Computed values

Within OFR2, Pb₃Hg₂Se₂Te₃ (Immm, no. 71) (remark: doubtful: it includes the strain energy of another functional's geometry) is found to have a formation energy of -0.30 eV atom⁻¹.
Within PBEsol, Y₃Pt₂In₃ (P-62m, no. 189) is found to have a formation energy of -0.91 eV atom⁻¹.
Within HSE06, SnTiBr₆ (Fm-3m, no. 225) (remark: doubtful: it includes the strain energy of another functional's geometry) is found to have a formation energy of -1.04 eV atom⁻¹.
Within RPA@r2SCAN, RbZnP (P-6m2, no. 187) is found to have a formation energy of -0.55 eV atom⁻¹.